Relaxed structures from a DFT study of interstitial O near the interface of Al2O3 on cation-terminated In0.5Ga0.5As(001)

They can include metastable forms and reference structures, such as a clean host or a free molecule. Learned potentials proposed many of the starting structures, and made any amorphous part.

A periodic cell (Al58As48Ga28H2In28O99, charge +1, net moment 1 μB), relaxed in HSE06:
263
Lattice="11.849 0 0 0 11.7451 0 0.4268 0.5867 31.418" pbc="T T T"
In 6.415 5.409 0.044
O 7.624 10.393 0.044
Ga 9.085 3.044 0.115
Ga 2.59 3.308 0.254
In 11.562 6.36 0.285
Ga 8.535 8.81 0.274
In 6.09 0.037 0.416
Ga 2.928 9.166 0.822
O 10.622 11.61 0.893
As 4.318 4.64 1.566
As 7.587 1.748 1.666
As 10.231 4.617 1.682
As 7.373 7.272 1.733
As 1.661 1.614 1.809
As 1.608 7.409 1.781
As 4.413 10.616 2.009
As 10.123 10.51 2.093
In 11.843 3.099 3.129
In 5.88 3.189 3.118
Ga 3.082 6.032 3.23
Ga 8.872 6.011 3.231
In 5.941 8.908 3.268
In 0.106 8.962 3.275
Ga 2.984 0.315 3.393
Ga 8.732 0.312 3.379
As 1.62 4.571 4.623
As 10.242 1.737 4.715
As 7.484 4.586 4.686
As 4.31 7.539 4.748
As 10.252 7.532 4.666
As 4.41 1.751 4.754
As 7.47 10.446 4.752
As 1.615 10.51 4.751
In 11.895 6.07 6.12
In 5.922 0.208 6.233
In 11.836 0.246 6.182
Ga 2.982 3.187 6.174
Ga 8.88 3.177 6.187
In 5.949 6.083 6.189
Ga 2.963 9.034 6.213
Ga 8.918 9.018 6.175
As 1.618 1.707 7.63
As 4.35 4.629 7.65
As 10.286 4.633 7.619
As 1.599 7.551 7.636
As 7.544 7.57 7.64
As 10.272 10.493 7.636
As 7.548 1.687 7.657
As 4.329 10.491 7.678
Ga 2.974 0.242 9.117
Ga 8.926 0.223 9.117
In 5.959 3.174 9.122
In 11.876 3.171 9.113
Ga 2.994 6.105 9.099
Ga 8.937 6.111 9.091
In 5.953 9.037 9.131
In 11.866 9.033 9.112
As 4.362 1.705 10.572
As 10.303 1.686 10.585
As 1.613 4.672 10.564
As 7.572 4.663 10.563
As 4.373 7.538 10.581
As 10.298 7.549 10.586
As 1.6 10.52 10.566
As 7.56 10.506 10.581
In 6.009 0.283 12.04
Ga 2.992 3.207 11.998
Ga 8.954 3.204 12.019
Ga 2.97 9.021 11.981
Ga 8.922 9.015 12.034
In 11.893 0.234 12.092
In 6.011 6.123 12.084
In 11.907 6.123 12.098
As 4.367 10.488 13.367
As 1.622 1.799 13.487
As 7.594 1.79 13.498
As 4.383 4.633 13.485
As 10.331 4.621 13.548
As 10.277 10.464 13.503
As 1.633 7.63 13.558
As 7.615 7.57 13.583
Ga 3.051 12.008 14.759
Ga 8.97 0.281 14.9
Ga 3.038 6.112 14.933
In 5.968 9.136 14.903
In 5.944 3.187 15.007
In 11.916 3.213 15.103
Ga 8.994 6.051 15.065
In 11.787 8.995 15.068
As 1.581 10.701 16.22
As 4.498 1.459 16.334
As 7.451 10.746 16.322
As 4.487 7.557 16.378
As 10.359 1.585 16.491
As 7.614 4.541 16.523
As 1.759 4.698 16.485
As 10.372 7.428 16.674
Ga 2.89 9.053 17.407
Ga 8.763 9.102 17.517
Ga 3.086 2.913 17.632
In 6.415 6.459 17.793
In 0.422 0.514 18.016
Ga 8.865 2.826 17.997
O 1.525 7.999 18.16
In 6.104 0.393 18.275
In 0.486 6.194 18.279
O 7.382 8.162 18.411
O 1.637 2.135 18.587
O 7.86 1.495 18.93
O 4.363 3.341 18.941
H 9.635 3.727 19.005
O 2.833 10.021 19.081
O 8.778 10.15 19.141
O 3.437 6.04 19.508
O 4.376 0.71 19.594
Al 1.372 8.98 19.594
O 5.754 10.257 19.679
O 0.769 4.654 19.754
Al 4.628 4.844 19.783
O 6.12 5.833 19.789
Al 7.243 9.305 19.772
O 11.529 9.357 19.856
O 11.678 11.781 19.939
Al 1.198 2.985 20.066
Al 10.223 10.656 20.136
Al 4.068 10.796 20.128
O 11.836 6.991 20.479
Al 4.418 2.258 20.568
Al 8.062 1.484 20.748
O 11.514 2.523 20.807
O 6.323 2.211 20.906
O 2.32 8.334 20.942
Al 3.163 6.834 20.983
O 9.623 0.509 21.118
O 2.652 2.962 21.081
Al 0.524 5.544 21.235
O 7.249 8.227 21.219
Al 6.263 6.721 21.348
O 4.817 4.038 21.369
Al 11.052 8.366 21.351
O 8.619 3.115 21.488
O 9.638 9.583 21.453
Al 11.471 0.865 21.615
O 3.236 10.646 21.781
Al 10.349 3.306 21.924
Al 6.768 3.705 21.896
O 7.402 11.942 21.931
O 2.188 5.688 21.982
O 4.619 6.957 21.977
O 4.355 1.219 22.167
O 11.027 4.927 22.219
O 1.297 0.949 22.37
Al 3.138 4.109 22.422
O 7.006 5.457 22.352
Al 2.214 9.274 22.448
O 9.941 7.413 22.479
Al 8.543 8.579 22.524
O 0.4 9.069 22.524
Al 6.039 1.12 22.587
Al 9.041 11.492 22.802
Al 2.918 12.131 22.803
O 10.924 11.465 23.03
O 11.062 2.342 23.235
O 6.587 2.72 23.35
Al 10.365 6.046 23.472
O 1.672 3.772 23.592
O 2.957 8.135 23.613
O 4.232 4.802 23.671
O 8.607 9.979 23.71
Al 1.086 2.09 23.765
Al 3.884 6.603 23.765
Al 11.875 10.249 23.803
O 7.664 7.707 23.879
O 8.899 1.168 23.951
Al 7.406 5.989 24.023
O 1.86 10.367 24.043
O 9.047 5.185 24.24
O 2.843 1.326 24.338
O 6.215 0.491 24.367
O 11.834 6.391 24.417
Al 7.396 1.792 24.576
Al 1.256 5.133 24.698
O 5.322 6.828 24.768
Al 10.369 1.686 24.884
Al 2.485 9.023 25.064
Al 8.26 8.951 25.145
O 12.144 1.494 25.221
Al 5.111 4.764 25.22
O 6.883 4.825 25.244
O 2.708 5.958 25.228
O 11.092 9.56 25.221
O 6.435 9.59 25.474
O 9.556 7.566 25.58
Al 8.599 4.136 25.709
Al 11.501 7.795 25.686
O 10.288 3.36 25.766
Al 6.095 11.281 25.839
Al 3.719 1.562 25.853
O 4.65 3.133 25.95
Al 5.487 8.177 25.913
O 7.877 2.514 26.06
O 1.346 8.348 26.186
O 3.824 8.83 26.175
O 1.087 4.358 26.29
O 9.806 12.232 26.277
O 4.614 11.917 26.542
Al 10.39 10.507 26.692
Al 0.776 1.087 26.829
O 8.716 9.672 26.772
O 4.618 5.459 26.915
Al 2.698 5.17 26.957
O 11.272 6.589 27.032
O 12.179 11.191 26.992
O 2.424 1.576 27.101
Al 11.479 3.674 27.058
Al 9.515 6.61 27.05
O 6.7 7.535 27.135
O 6.956 12.054 27.22
O 8.817 5.022 27.264
Al 8.499 1.239 27.358
Al 2.724 8.174 27.564
Al 4.899 3.77 27.701
O 11.564 2.084 27.855
O 2.078 6.521 27.957
Al 5.701 6.378 28.136
Al 7.889 8.726 28.111
O 3.145 3.907 28.169
O 10.994 9.42 28.189
Al 5.415 0.563 28.323
O 6.348 4.647 28.443
Al 0.425 6.209 28.393
O 4.344 7.735 28.358
O 4.922 2.233 28.475
O 8.856 2.62 28.521
O 9.075 7.402 28.509
O 11.805 4.53 28.64
O 2.09 9.592 28.627
Al 0.489 10.454 28.552
Al 3.094 2.087 28.716
Al 8.071 4.178 28.712
O 6.531 9.71 28.817
O 9.175 11.977 28.829
O 3.739 11.997 29.121
Al 10.516 1.383 29.193
Al 10.302 8.386 29.466
Al 5.365 8.587 29.512
Al 7.866 11.009 29.633
O 11.831 11.806 29.604
O 11.689 7.17 29.679
O 8.772 9.419 29.685
Al 3.124 10.528 29.726
O 6.221 7.052 29.803
O 6.475 12.155 29.788
O 1.737 2.235 29.876
Al 0.582 3.574 30.003
O 10.866 2.705 30.503
O 8.294 4.644 30.459
O 4.278 9.447 30.563
H 4.059 3.317 30.655
O 1.414 4.694 31.082
O 2.173 10.767 31.189
In 1.017 0.748 31.323
O 10.581 8.636 31.267

A periodic cell (Al58As48Ga28H2In28O99, charge +1, net moment 1 μB), relaxed in HSE06:
263
Lattice="11.849 0 0 0 11.7451 0 0.4268 0.5867 31.418" pbc="T T T"
Ga 9.058 3.05 0.13
In 6.452 5.458 0.057
Ga 2.584 3.296 0.235
In 11.502 6.386 0.284
Ga 8.556 8.931 0.274
In 6.03 11.742 0.371
Ga 2.922 9.18 0.819
O 9.378 10.461 0.96
As 4.33 4.627 1.546
As 7.606 1.681 1.628
As 10.229 4.61 1.688
As 7.435 7.285 1.735
As 1.611 7.396 1.749
As 1.618 1.632 1.867
As 4.377 10.639 2.029
As 10.639 10.934 2.016
In 5.911 3.159 3.082
In 11.855 3.193 3.187
Ga 8.855 5.995 3.232
Ga 3.123 6.06 3.204
In 5.998 8.94 3.204
Ga 8.975 0.465 3.347
In 0.121 8.95 3.251
Ga 2.954 0.281 3.436
As 1.684 4.62 4.634
As 10.261 7.532 4.638
As 7.63 10.5 4.599
As 4.419 1.75 4.73
As 7.482 4.57 4.691
As 4.353 7.589 4.713
As 10.307 1.862 4.826
As 1.591 10.491 4.783
In 6.023 0.206 6.127
In 11.929 6.108 6.111
Ga 8.949 9.055 6.13
In 11.865 0.271 6.221
Ga 3.027 3.201 6.175
In 5.963 6.112 6.162
Ga 3.002 9.047 6.212
Ga 8.88 3.242 6.252
As 1.659 1.735 7.637
As 4.38 4.657 7.645
As 10.316 4.694 7.638
As 1.631 7.575 7.639
As 7.571 7.603 7.605
As 4.402 10.526 7.622
As 10.284 10.508 7.636
As 7.558 1.694 7.655
Ga 8.938 0.237 9.118
Ga 3.034 0.26 9.091
In 5.977 3.19 9.117
In 11.899 3.196 9.112
Ga 3.016 6.12 9.099
Ga 8.958 6.163 9.091
In 5.979 9.057 9.108
In 11.888 9.056 9.108
As 7.595 4.687 10.548
As 1.64 10.543 10.543
As 4.387 1.724 10.574
As 10.321 1.704 10.575
As 1.634 4.691 10.567
As 4.399 7.56 10.568
As 10.32 7.583 10.593
As 7.575 10.518 10.579
In 6.027 0.296 12.04
Ga 3.008 3.219 11.999
Ga 8.97 3.224 12.011
Ga 2.991 9.036 11.971
Ga 8.937 9.038 12.039
In 11.921 0.249 12.073
In 6.028 6.137 12.075
In 11.922 6.139 12.097
As 4.381 10.501 13.365
As 1.636 1.811 13.486
As 7.61 1.807 13.493
As 4.399 4.649 13.482
As 10.344 4.636 13.545
As 10.3 10.486 13.497
As 1.65 7.646 13.552
As 7.629 7.583 13.58
Ga 3.061 12.016 14.758
Ga 8.983 0.295 14.896
Ga 3.047 6.122 14.931
In 5.977 9.143 14.901
In 5.956 3.197 15.005
In 11.923 3.223 15.101
Ga 9.004 6.063 15.064
In 11.798 9.005 15.064
As 1.591 10.708 16.22
As 4.504 1.47 16.334
As 7.46 10.756 16.316
As 4.493 7.567 16.379
As 10.365 1.597 16.491
As 7.625 4.549 16.524
As 1.764 4.708 16.484
As 10.381 7.438 16.671
Ga 2.892 9.056 17.412
Ga 8.763 9.106 17.514
Ga 3.082 2.915 17.632
In 6.415 6.459 17.794
In 0.42 0.515 18.013
Ga 8.869 2.83 18.003
O 1.525 8.003 18.164
In 6.104 0.395 18.276
In 0.492 6.195 18.288
O 7.383 8.164 18.406
O 1.631 2.136 18.587
O 7.862 1.495 18.93
O 4.356 3.339 18.943
H 9.636 3.728 19.014
O 2.834 10.019 19.088
O 8.776 10.15 19.139
O 3.422 6.034 19.511
O 4.372 0.708 19.593
Al 1.373 8.983 19.6
O 5.753 10.257 19.681
O 0.759 4.647 19.758
Al 4.617 4.842 19.786
O 6.108 5.835 19.787
Al 7.242 9.302 19.772
O 11.531 9.354 19.865
O 11.67 11.779 19.933
Al 1.188 2.978 20.07
Al 10.22 10.647 20.136
Al 4.067 10.795 20.134
O 11.828 6.982 20.481
Al 4.412 2.256 20.567
Al 8.06 1.478 20.748
O 11.507 2.516 20.818
O 6.319 2.203 20.905
Al 3.151 6.828 20.987
O 2.312 8.331 20.951
O 9.618 0.499 21.121
O 2.642 2.954 21.084
Al 0.512 5.535 21.241
O 7.241 8.219 21.216
O 4.811 4.029 21.369
Al 6.252 6.715 21.35
Al 11.048 8.358 21.355
O 9.629 9.569 21.448
O 8.614 3.104 21.493
Al 11.461 0.854 21.615
O 3.228 10.642 21.788
Al 10.342 3.297 21.937
Al 6.76 3.694 21.898
O 7.398 11.932 21.926
O 2.177 5.68 21.987
O 4.608 6.952 21.979
O 4.348 1.215 22.163
O 11.018 4.919 22.227
O 6.999 5.446 22.348
O 1.282 0.939 22.372
Al 3.121 4.099 22.428
O 9.934 7.402 22.482
Al 8.535 8.563 22.52
O 0.391 9.059 22.533
Al 2.205 9.27 22.459
Al 6.034 1.111 22.581
Al 9.032 11.478 22.804
Al 2.909 12.135 22.797
O 10.913 11.451 23.031
O 11.045 2.33 23.251
O 6.586 2.707 23.351
Al 10.356 6.038 23.482
O 1.651 3.759 23.599
O 2.944 8.126 23.624
O 4.217 4.795 23.667
O 8.596 9.961 23.705
Al 1.065 2.074 23.773
Al 3.864 6.592 23.762
Al 11.864 10.239 23.812
O 7.651 7.687 23.874
O 8.884 1.141 23.969
Al 7.405 5.968 24.018
O 1.848 10.354 24.057
O 9.041 5.163 24.243
O 6.197 0.474 24.349
O 2.822 1.33 24.329
O 11.825 6.38 24.424
Al 7.378 1.771 24.585
Al 1.236 5.113 24.712
O 5.293 6.811 24.777
Al 10.351 1.663 24.9
Al 8.243 8.936 25.137
Al 2.473 9.011 25.078
O 12.125 1.457 25.23
Al 5.09 4.781 25.224
O 6.867 4.816 25.241
O 2.691 5.933 25.238
O 11.091 9.558 25.239
O 6.412 9.57 25.457
O 9.549 7.549 25.572
Al 8.58 4.115 25.71
Al 11.492 7.783 25.698
Al 3.692 1.575 25.845
O 10.268 3.333 25.778
Al 6.061 11.259 25.814
O 4.615 3.149 25.946
Al 5.467 8.161 25.919
O 7.852 2.498 26.071
O 1.334 8.333 26.199
O 3.808 8.818 26.196
O 1.059 4.34 26.307
O 9.789 12.216 26.308
O 4.583 11.918 26.511
Al 10.377 10.485 26.712
Al 0.751 1.077 26.847
O 8.703 9.653 26.756
O 4.6 5.46 26.932
Al 2.679 5.158 26.966
Al 9.5 6.589 27.042
O 11.255 6.562 27.031
O 2.396 1.585 27.092
Al 11.45 3.651 27.078
O 6.683 7.518 27.131
O 12.151 11.194 27.071
O 6.924 12.035 27.184
O 8.802 5.001 27.261
Al 8.462 1.212 27.372
Al 2.702 8.162 27.587
Al 4.876 3.777 27.703
O 11.542 2.061 27.892
O 2.059 6.504 27.964
Al 7.884 8.712 28.098
O 3.119 3.904 28.191
Al 5.687 6.377 28.152
O 10.979 9.385 28.194
Al 5.38 0.567 28.277
O 4.888 2.23 28.441
Al 0.407 6.179 28.396
O 4.324 7.728 28.386
O 8.87 2.612 28.529
O 6.335 4.639 28.451
O 9.046 7.373 28.501
Al 0.441 10.434 28.619
Al 3.072 2.074 28.71
Al 8.062 4.171 28.716
O 11.772 4.501 28.661
O 2.054 9.579 28.657
O 6.495 9.701 28.746
O 9.084 11.966 28.871
O 3.711 11.991 29.084
Al 10.426 1.38 29.204
Al 10.26 8.349 29.467
Al 5.36 8.594 29.522
O 8.778 9.44 29.636
Al 7.718 10.936 29.593
O 11.682 7.152 29.668
Al 3.113 10.529 29.716
O 11.723 11.768 29.717
O 6.436 12.216 29.727
O 6.224 7.064 29.806
O 1.714 2.179 29.882
Al 0.559 3.525 30.006
O 8.298 4.651 30.456
O 10.849 2.644 30.559
O 4.27 9.464 30.56
H 4.045 3.219 30.683
O 1.407 4.635 31.079
O 2.179 10.802 31.182
In 0.976 0.742 31.349
O 10.499 8.522 31.259
O 7.487 10.602 31.363

A periodic cell (Al58As48Ga28H2In28O99), relaxed in HSE06:
263
Lattice="11.849 0 0 0 11.7451 0 0.4268 0.5867 31.418" pbc="T T T"
In 6.387 5.666 0.029
O 1.827 10.175 0.062
Ga 9.046 3.314 0.215
In 11.471 6.622 0.248
O 7.799 10.481 0.177
Ga 2.631 3.334 0.276
In 6.137 0.025 0.486
O 10.62 11.509 0.505
Ga 3.092 9.108 0.81
Ga 8.812 9.09 0.872
As 4.362 4.719 1.562
As 7.632 1.829 1.66
As 10.304 4.791 1.729
As 1.666 1.632 1.816
As 1.632 7.447 1.786
As 7.419 7.364 1.833
As 10.292 10.635 1.993
As 4.491 10.603 2.065
In 0.068 3.193 3.124
In 5.938 3.271 3.105
Ga 3.092 6.066 3.226
In 0.23 9.13 3.231
Ga 8.927 0.417 3.309
Ga 8.91 6.102 3.307
Ga 3.037 0.368 3.378
In 6.018 8.967 3.382
As 10.346 7.667 4.642
As 4.473 1.811 4.739
As 10.316 1.853 4.737
As 1.673 4.626 4.662
As 7.535 4.636 4.723
As 7.622 10.554 4.719
As 4.33 7.579 4.771
As 1.713 10.578 4.795
In 0.09 6.164 6.105
In 6.017 0.27 6.19
In 11.897 0.315 6.169
Ga 3.042 3.223 6.181
Ga 8.934 3.243 6.216
In 5.987 6.138 6.199
Ga 3.029 9.088 6.246
Ga 9 9.097 6.171
As 1.673 1.756 7.645
As 10.344 4.714 7.625
As 7.603 7.637 7.628
As 10.338 10.565 7.649
As 7.601 1.74 7.674
As 4.398 4.674 7.665
As 1.649 7.605 7.657
As 4.419 10.559 7.67
Ga 3.037 0.285 9.112
Ga 8.976 0.273 9.124
In 6.003 3.217 9.131
In 11.922 3.228 9.107
Ga 3.036 6.146 9.107
Ga 8.979 6.172 9.088
In 6.011 9.086 9.127
In 11.911 9.085 9.119
As 4.405 1.747 10.584
As 10.349 1.739 10.588
As 1.656 4.713 10.576
As 7.616 4.712 10.565
As 4.422 7.584 10.579
As 10.339 7.6 10.595
As 7.61 10.548 10.59
As 1.654 10.564 10.569
In 6.045 0.312 12.041
Ga 3.026 3.239 12.007
Ga 8.987 3.244 12.02
Ga 3.007 9.051 11.98
Ga 8.958 9.053 12.043
In 11.932 0.271 12.085
In 6.043 6.156 12.084
In 11.937 6.155 12.099
As 4.398 10.516 13.368
As 1.65 1.831 13.496
As 7.625 1.823 13.499
As 4.417 4.662 13.493
As 10.315 10.501 13.506
As 10.362 4.652 13.556
As 7.649 7.597 13.586
As 1.665 7.655 13.56
Ga 3.074 0.283 14.758
Ga 8.99 0.305 14.898
Ga 3.056 6.127 14.938
In 5.99 9.152 14.898
In 5.967 3.203 15.015
In 11.929 3.229 15.113
Ga 9.022 6.077 15.071
In 11.807 9.007 15.066
As 1.602 10.713 16.213
As 4.51 1.476 16.341
As 7.463 10.77 16.313
As 4.512 7.569 16.372
As 10.368 1.6 16.505
As 7.644 4.549 16.527
As 1.774 4.709 16.493
As 10.398 7.443 16.677
Ga 2.912 9.061 17.393
Ga 8.77 9.111 17.492
Ga 3.077 2.909 17.644
In 6.421 6.448 17.791
In 0.42 0.497 18.015
Ga 8.868 2.828 18.021
O 1.544 8.005 18.133
In 6.103 0.398 18.282
In 0.52 6.19 18.307
O 7.389 8.163 18.377
O 1.622 2.122 18.588
O 7.849 1.502 18.947
O 4.355 3.325 18.947
H 9.631 3.721 19.04
O 2.847 10.027 19.069
O 8.771 10.163 19.112
O 3.381 6.001 19.505
O 4.376 0.704 19.608
Al 1.388 8.991 19.564
Al 7.245 9.295 19.745
O 5.759 10.258 19.665
O 0.727 4.609 19.759
Al 4.598 4.83 19.789
O 6.087 5.824 19.775
O 11.541 9.34 19.813
O 11.674 11.768 19.946
Al 1.172 2.95 20.078
Al 10.22 10.636 20.12
Al 4.072 10.79 20.132
O 11.824 6.949 20.444
Al 4.403 2.244 20.588
Al 8.037 1.479 20.769
O 6.301 2.212 20.926
O 11.499 2.492 20.853
O 2.312 8.313 20.909
Al 3.12 6.795 20.988
O 9.602 0.486 21.125
O 2.63 2.918 21.077
Al 0.473 5.503 21.239
O 7.231 8.204 21.177
Al 6.238 6.704 21.34
Al 11.051 8.333 21.308
O 4.774 4.021 21.375
O 9.64 9.518 21.38
O 8.601 3.09 21.526
Al 11.468 0.83 21.63
O 3.225 10.627 21.773
Al 6.748 3.69 21.928
Al 10.331 3.271 21.974
O 2.141 5.646 21.98
O 4.587 6.899 21.955
O 7.38 11.956 21.959
O 4.326 1.199 22.2
O 10.978 4.903 22.231
O 1.274 0.928 22.424
Al 3.101 4.069 22.419
O 6.957 5.441 22.356
O 9.945 7.387 22.447
Al 2.207 9.243 22.422
Al 8.546 8.553 22.469
O 0.392 9.049 22.478
Al 6.006 1.099 22.637
Al 9.022 11.519 22.821
Al 2.893 12.088 22.839
O 10.91 11.443 23.023
O 11.049 2.337 23.304
O 6.546 2.704 23.382
Al 10.288 6.029 23.482
O 1.661 3.733 23.593
O 2.939 8.081 23.564
O 8.599 9.973 23.632
O 4.204 4.729 23.689
Al 1.078 2.057 23.846
Al 3.886 6.549 23.784
O 7.667 7.703 23.809
Al 11.858 10.207 23.774
O 8.888 1.175 23.986
O 1.849 10.316 24.016
Al 7.244 6.023 24.056
O 8.955 5.201 24.251
O 6.203 0.472 24.413
O 2.806 1.242 24.398
O 11.784 6.347 24.41
Al 7.371 1.78 24.61
O 5.401 6.829 24.644
Al 1.25 5.13 24.668
Al 10.348 1.734 24.946
Al 2.454 8.947 25.024
Al 8.234 8.953 25.063
Al 5.082 4.522 25.209
O 6.821 4.759 25.237
O 2.688 5.973 25.196
O 11.04 9.52 25.161
O 12.121 1.602 25.356
O 6.417 9.566 25.376
O 9.508 7.57 25.532
Al 11.434 7.758 25.647
Al 8.551 4.18 25.727
O 10.249 3.413 25.83
Al 5.49 8.152 25.831
Al 3.688 1.409 25.93
Al 6.104 11.225 25.888
O 4.65 2.954 25.968
O 7.871 2.527 26.075
O 1.285 8.309 26.14
O 3.805 8.695 26.101
O 1.122 4.313 26.245
O 9.781 0.522 26.315
O 8.652 9.726 26.649
Al 10.341 10.504 26.63
O 4.597 11.775 26.589
O 4.587 5.314 26.824
O 12.133 11.136 26.832
Al 0.72 1.041 26.962
Al 11.534 3.684 27.034
Al 2.685 5.077 26.966
O 11.172 6.598 27.027
O 6.656 7.478 27.035
Al 9.406 6.702 27.052
O 2.395 1.471 27.175
O 6.981 12.046 27.238
Al 8.457 1.27 27.34
O 8.701 5.113 27.267
Al 2.738 8.007 27.48
Al 4.878 3.652 27.731
O 1.992 6.426 27.903
O 11.507 2.118 27.951
Al 7.684 8.899 28.014
Al 5.656 6.351 28.073
O 10.917 9.474 28.136
O 3.143 3.809 28.183
Al 0.645 10.196 28.248
O 4.267 7.507 28.3
Al 12.184 6.267 28.395
O 6.097 9.726 28.41
Al 5.428 12.088 28.425
O 4.95 2.094 28.481
O 8.735 2.785 28.517
O 6.254 4.65 28.487
O 8.919 7.524 28.471
O 2.173 9.342 28.511
O 11.829 4.554 28.617
Al 7.984 4.364 28.75
Al 3.112 1.948 28.785
O 9.331 12.238 28.953
Al 10.192 1.997 29.175
O 3.76 11.933 29.249
Al 10.072 8.545 29.423
Al 5.163 8.605 29.359
O 8.56 9.631 29.416
O 1.074 11.406 29.399
O 11.557 7.266 29.643
O 6.202 7.17 29.726
Al 2.762 10.582 29.75
Al 8.172 11.242 29.837
O 1.71 2.261 29.91
O 6.597 12.078 29.851
Al 0.634 3.661 30.029
O 10.796 2.986 30.531
O 8.265 4.831 30.477
O 4.106 9.395 30.477
H 4.093 3.304 30.688
O 1.482 4.74 31.101
O 10.39 8.741 31.193
In 1.096 0.707 31.274
